* Mg$_{5}$HgO$_{6}$ (space group P2/m, monoclinic): mTASK hole effective mass (harmonic mean over directions) 1.219 mₑ